{"compound": "La2Hf3N6", "space_group": "I4/mmm", "method": "r2SCAN meta-GGA", "bulk modulus [GPa]": 175}
{"compound": "CsLuZn3Se5", "space_group": "R3m", "method": "r²SCAN+rVV10", "density [g/cm³]": 5.82, "cohesive energy [eV/atom]": 3.64}
{"compound": "MnCrS2", "space_group": "Pmma", "method": "r2SCAN meta-GGA", "formation energy [eV/atom]": -0.95}
{"compound": "Sr5Mn3As2F10", "space_group": "Cm", "method": "r²SCAN+U", "remark": "the magnetic order is undecided", "net magnetic moment [μB/atom]": 0.25}
{"compound": "Rb3Al2(PO4)3", "space_group": "Cmc2_1", "method": "r2SCAN meta-GGA", "net magnetic moment [μB/atom]": 0.00}
{"compound": "KBS2", "space_group": "R-3c", "method": "r²SCAN+rVV10", "density [g/cm³]": 1.97, "energy above competing phases [meV/atom]": -43, "cohesive energy [eV/atom]": 4.36}
{"compound": "Rb3Fe4Cl12", "space_group": "R-3", "method": "r²SCAN+U", "formation energy [eV/atom]": -1.49}
{"compound": "NaCoTiO4", "space_group": "P2_1/m", "method": "r2SCAN meta-GGA", "formation energy [eV/atom]": -2.32}